Calculations on monoclinic O2Zr (atom: O with 4 Zr at 2.15 to 2.27 Å) with r²SCAN ΔSCF (remark: such values missed their lab check) yield a ΔE_B(O 1s) relative to the perfect-crystal O site average of 0.22 eV.
Calculations on a C atom (in C7H9O2Si; bonded to H and 2 C; one of 5 alike) of the adsorbed product of the step O-SiPh(OMe)2* + H2O → O-SiPh(OH)(OMe)* + MeOH (earlier: SiPh(OMe)3 binds at O-H and loses OMe as MeOH) on low-cristobalite SiO2 (101) facet terminated by single silanols at 4.9/nm² (coverage 0.61 per nm²) with r²SCAN on r²SCAN+rVV10 geometries (remark: the product may have lower forms) yield a Q_Bader of C (ground state) of -0.04 e, a Q_Bader of C (final state, incl. core-hole charge) of -1.21 e, a Bader electrons gained by the adsorbate upon core-hole creation (overestimates the charge transfer) of 0.06 and a difference between the highest and lowest initial-state C 1s shifts of like atoms of 0.18 eV.
Calculations on the gas-phase ion-pair formation e⁻ + SiI(OMe)2 → SiI(OMe)⁻ + OCH3⁺ (rearranged) + e⁻ with PBE0-D3(BJ)//ωB97X-D3(BJ) (remark: not checked against measurements) yield a thermodynamic threshold (T = 0 K) of 9.33 eV.
With ωB97X-D3(BJ), we obtain for gaseous OsCl3⁺ (triplet, cation of: osmium trichloride) a Hirshfeld charge of the osmium atom of 0.49 e, a net charge on each Cl atom from Hirshfeld population analysis of 0.17 e, an integrated spin density on the Os atom (Hirshfeld partitioning) of 1.50 and a Hirshfeld spin density on each chlorine atom of 0.17.
With DFT-r2SCAN, we obtain for N on O's site in Cu2O (Pn-3m) (charge -1, Td symmetry) an average N–Cu bond length over 4 bonds to the defect N of 1.806 Å and a total spin moment m_spin of 0 μ_B.
With r²SCAN+rVV10, we obtain for tetragonal (P42/nmc) HfO2 with uncompensated vacancies on 3.12% of the O sites (clamped to the polar phase's (001) plane at -2% biaxial strain, in its own lowest orientation, Hf32O62 cell) (remark: not checked against measurements) a calculated bandgap energy (counting any defect levels) of 1.6 eV.
Calculations on the 180° domain wall on the (31-40) plane in wurtzite ZnS (an IDB* with a kink every 3½ cells, whose step moves those kinks, at +2% biaxial strain across the polar axis) with HSE06 on r²SCAN+rVV10 geometries (remark: not checked against measurements; small changes of the gap are unreliable) yield a calculated bandgap energy (of a single domain, on the supercell's k-mesh) of 3.2 eV, a calculated bandgap energy (with the walls, on the supercell's k-mesh) of 3.2 eV, a valence band edge relative to the single-domain value of 0.03 eV and an E_c − E_c(single domain) of 0.02 eV.
Calculations on CH2N(ads) → CH2(ads) + N(ads) on HfN(100) (Hf/N termination) with harmonic transition-state theory on RPBE//rev-vdW-DF2 (remark: the program warned about an electronic state) yield a log10(k_1/s⁻¹), forward step, T = 200 °C of -9.0, a log10(k_1/s⁻¹), forward step, T = 300 °C of -5.5, a log10(k_1/s⁻¹), forward step, T = 400 °C of -3.0 and a log₁₀(k_−1/s⁻¹), reverse step, per site with θ = 1 for each reacting adsorbate, T = 300 °C of 7.0.
With DFT-PBEsol, we obtain for diffusion of F along the fcc Al Σ5 (210)[001] symmetric tilt GB (remark: the same calculation in r2SCAN missed its lab check) an E(substitutional F) − E(most stable F state there) of 0.00 eV, an excess energy of the F_Al–V_Al defect complex over the most favorable F state there of 0.32 eV and an energy difference between interstitial F and the most stable state of F there of 0.08 eV.
With ωB97M-V//ωB97X-D3(BJ), we obtain for the gas-phase ion-pair formation e⁻ + AlHPh → AlPh⁺ + H⁻ + e⁻ (remark: not checked against measurements) a thermodynamic threshold (T = 0 K) of 8.64 eV.
Calculations on gaseous C2F (name: fluoroethynyl radical) with ωB97X-D3(BJ) yield a harmonic frequency 1 of 3 (lowest to highest) of 165 cm⁻¹, a harmonic frequency 2 of 3 (lowest to highest) of 1050 cm⁻¹ and a harmonic frequency 3 of 3 (lowest to highest) of 2016 cm⁻¹.
With r²SCAN-D4//ωB97X-D3(BJ), we obtain for the gas-phase dissociative ionization e⁻ + Hdmamp → CH2NMe2⁺ + (CH3)2COH + 2 e⁻ (parent molecule: 1-dimethylamino-2-methyl-2-propanol) a thermodynamic threshold (T = 0 K) of 8.50 eV.
With transition-state theory on HSE06-D3(BJ)//r²SCAN+rVV10, we obtain for aniline adsorbed on Si0.5Ge0.5(100), with OH on each dimer's Si and H on its Ge, on alternate sides of the row (1.22 nm² cell) (remark: not checked against measurements; one random arrangement of the alloy) an Arrhenius activation energy of molecular desorption at 250 °C of 0.72 eV, a decadic logarithm of the molecular desorption rate constant in s⁻¹ at 150 °C of 9.0, a decadic logarithm of the molecular desorption rate constant in s⁻¹ at 250 °C of 10.7, a decadic logarithm of the molecular desorption rate constant in s⁻¹ at 350 °C of 11.7 and a decadic logarithm of the molecular desorption rate constant in s⁻¹ at 450 °C of 12.5.
Calculations on the transition state of the gas-phase protolysis Ni(tmeda)Cl2 + HI → Ni(tmeda)ClI + HCl (triplet path; tmeda: tetramethylethylenediamine) with ωB97X-D3(BJ) yield an incipient H–Cl bond distance of 1.59 Å and a H–Cl Mayer bond order (forming bond) of 0.39.
Calculations on the reaction Ir(acac)(CO)2* → Ir(CH3C(O)CC(CH3)O)(CO)2* + H* on Ir(111) precovered with 7.4 O per nm² (1.61 nm² cell, acac: acetylacetonate) with RPBE//rev-vdW-DF2 yield a transition-state level on the energy profile, with the gas-phase reactant as zero of 2.64 eV and a ΔΔE_TS (covered − clean, each vs. gas phase) of 2.07 eV.
With RPBE + Boltzmann transport with electron-phonon scattering, we obtain for half-Heusler BiNiZr (remark: the same calculation in r2SCAN missed its lab check on Hall coefficients for a constant mean free path) an ordinary R_H (295 K, B → 0) of -1.48 ×10⁻¹⁰ m³/C and a phonon-limited Hall mobility μ_H at 295 K of 2.3 cm2/V·s.
Calculations on strontium aluminum germanide (Sr3Al2Ge2) (Immm) (r2SCAN structure, axes a < b < c) with DFT-r2SCAN yield a ρ₀λ product along a (constant mean free path approximation) of 25.3 ×10⁻¹⁶ Ω m², a product of bulk resistivity and electron mean free path for current along b, with constant mean free path of 38.4 ×10⁻¹⁶ Ω m², a product of bulk resistivity and electron mean free path for current along c, with constant mean free path of 465 ×10⁻¹⁶ Ω m² and a ρλ product (constant mean free path, from the direction-averaged conductivity) of 44.3 ×10⁻¹⁶ Ω m².
Calculations on the band of the antisymmetric C-H stretch of CH3 bonded to N (4 modes per cell) at the reacting site after the step SiMe3(NMe2) → SiMe3* + NMe2* on bare AlN(10-10) (0.9 nm² cell) with r²SCAN+rVV10 (remark: the product may have lower forms) yield a position of the band's lowest-lying mode in the harmonic approximation of 2946 cm⁻¹, a position of the band's highest-lying mode in the harmonic approximation of 2980 cm⁻¹, a harmonic vibrational frequency for an electric field normal to the surface of 2957 cm⁻¹ and an infrared absorption wavenumber (harmonic approx., in-plane field) of 2966 cm⁻¹.
Calculations on YNb6Sn6 (P6/mmm) (r2SCAN structure) with LAK yield a ρ₀λ product along a (constant mean free path approximation) of 46.2 ×10⁻¹⁶ Ω m², a product of bulk resistivity and electron mean free path for current along c, with constant mean free path of 57.8 ×10⁻¹⁶ Ω m² and a ρλ product (constant mean free path, from the direction-averaged conductivity) of 49.5 ×10⁻¹⁶ Ω m².
With r²SCAN ΔSCF, we obtain for an O atom (bonded to 2 Si at 1.64 to 1.65 Å with an angle of 129°; 3.2 Å into the amorphous SiO2 from the electrode's outer plane) in a stack of amorphous SiO2 layer between (0001)-oriented ruthenium electrodes with an additional 1.1 oxygen atoms per square nanometre (remark: atoms' shifts narrowly missed their lab check; one small model of the interface; the shift's zero is unsure by a few tenths of an eV) an oxygen 1s binding energy minus its average over the amorphous SiO2 region 3 to 5.5 Å away from the metal of -0.63 eV.
Calculations on the gas-phase reaction Ti(NEtMe)4 + H2 → TiH(NEtMe)3 + HNEtMe with PBE0-D3(BJ) (remark: not checked against measurements) yield a one-step enthalpic barrier at 298 K, measured from the isolated reactants of 105.4 kJ/mol and an entropy change from separated reactants to the transition state of one step (298 K, 1 bar) of -143 J/(mol K).
Calculations on the hcp Ru(0001) / I4/mmm Pt2Si(112) junction (listed from the bottom up, matched at 15:4 surface cells, strained by up to 1.9%, close-packed rows parallel) with DFT-PBEsol (remark: the same calculation in r2SCAN missed its lab check; an idealized interface) yield a work of adhesion between the lower Ru and the upper Pt2Si of 3.68 J/m2.
With B3LYP-D4/C-PCM with no outer waters, we obtain for aqueous C4H5NO2 (singlet, protonated at amide N; ligand, in any protonation state: succinimidate) a bond length r(N-H) at the H bearing the most positive charge of 1.021 Å and a zero-point vibrational energy of 239.9 kJ/mol.
With optB88-vdW//rev-vdW-DF2, we obtain for the elementary step CCCC_ad → 2 C2_ad on Si-terminated CoSi2(111) (remark: the same calculation in rev-vdW-DF2 missed its lab check; the surface itself rearranges) a reaction barrier measured from the adsorbed reactant of 0.56 eV.